LuScTa<sub>2</sub>O<sub>8</sub> (space group Cm, #8) (-3% uniaxial strain along [100], other dimensions held) was studied in DFT (r2SCAN), where its m<sub>e</sub>* equals 0.94 m₀. Pb2F2ClBr (space group P4mm) (+3% uniaxial strain along [100], other dimensions held) was studied in DFT (r2SCAN), where its m<sub>e</sub>* equals 0.47 m₀. HfSi<sub>5</sub>C<sub>6</sub> (space group P3m1, #156) was studied in PBE+rVV10L, where its m<sub>e</sub>* equals 0.92 m₀. Within GLLB-SC, ordered W<sub>0.2</sub>Mo<sub>0.8</sub>S<sub>2</sub> (space group Cm, #8) (remark: doubtful) is found to have a m<sub>e</sub>* of 0.61 m₀. Within DFT (PBE), Pb<sub>3</sub>Zr<sub>2</sub>TiO<sub>9</sub> (space group Amm2, #38) (at 2 GPa) (remark: doubtful) is found to have a m<sub>e</sub>* of 1.84 m₀. SiCO4 (space group P2) was studied in DFT (PBE), where its m<sub>e</sub>* equals 0.58 m₀. ordered Ga<sub>0.6</sub>Al<sub>0.4</sub>As (space group R3m, #160) was studied in DFT (LDA), where its m<sub>e</sub>* equals 0.06 m₀. KLaZr<sub>2</sub>O<sub>6</sub> (space group Amm2, #38) was studied in DFT (PBEsol) (remark: doubtful), where its m<sub>e</sub>* equals 0.70 m₀. SnHfO<sub>2</sub>S (space group P4/mmm, #123) was studied in AM05, where its m<sub>e</sub>* equals 0.12 m₀. Within DFT (PBEsol), MgCdSSe (space group R3m, #160) (+0.75% uniaxial strain along [11-20]) is found to have a m<sub>e</sub>* of 0.15 m₀. Within DFT (PBE), half-Heusler HfNiPb (remark: doubtful: the gap is so narrow that the bands may be inverted) is found to have a m<sub>e</sub>* of 0.51 m₀. YYbAl<sub>2</sub>O<sub>6</sub> (space group P-3m1, #164) (+3.6% shear strain between [1-100] and [0001]) was studied in DFT (PBEsol), where its m<sub>e</sub>* equals 0.39 m₀.